DFT results

Crystal  Space group  Case  Theory  Proportion of vanadium d states at the conduction-band edge of an isolated monolayer [%]
vanadium phosphorus trisulfide (VPS3)  P-31m, no. 162  orbitals: P S V  r2SCAN+rVV10  27